Q: What does r²SCAN give for Cu$_2$ZnO$_4$ (No. 88)?
A: The volume is 9.7 Å³ per atom.